Pb2HfNbO6 in P4/mmm, at 9 GPa
functional: DFT-PBE
lattice constant a: 4.052 Å
c-axis lattice parameter: 8.120 Å
mass density: 9.737 g/cm3
average nearest-neighbour interatomic distance: 2.184 Å
mean distance between the hafnium site and the 6 closest atoms: 2.037 Å

WSSe in P-3m1
functional: rev-vdW-DF2
volume: 19.5 Å^3/atom

SnSi2C3 in P3m1, No. 156
functional: revTPSS
formation energy from the elements: 0.14 eV atom⁻¹

VMn2Sn in Fm-3m, No. 225
functional: SevenNet-0 (machine-learned potential)
B0: 183 GPa

TaSi3C4 in P3m1, No. 156
functional: PET-OMAD-S (machine-learned potential)
B0: 210 GPa

ZrTe2 in P-3m1
functional: DFT (LDA)
remark: without LO-TO splitting
top zone-centre optical mode: 223 1/cm

ordered ScIn0.5Ga0.5O3 in R3, No. 146
functional: HSEsol
theoretical Eg: 4.79 eV

MoReS3Se in P3m1, -1% biaxial strain in the (0001) plane
functional: PBE+D3(BJ)
DOS within ~0.2 eV of EF: 0.362 states/eV per atom
ΔE vs. the undeformed cell: 2.028 meV/atom
direction-averaged in-plane stress σip (positive for tension): -1.934 GPa

Zn3S2Te in P3m1, No. 156
functional: PET-OMat-S (machine-learned potential)
remark: without LO-TO splitting
top zone-centre optical mode: 312 1/cm

PdNi in Pm-3m
functional: DFT-PBE
remark: without LO-TO splitting
top zone-centre optical mode: 207 1/cm

LiCuIn2Te4 in I-4, No. 82, +3% biaxial strain in the (001) plane
functional: DFT-PBE
average electron effective mass: 0.09 m_e

Mg2Br3I in P3m1
functional: PBE+D3(BJ)
B0: 20 GPa